At the rev-vdW-DF2 level, Ba2IrBiO6 [P-1, no. 2] (remark: doubtful: it includes the strain energy of another functional's geometry) shows a formation energy from the elements of -1.9 eV per atom.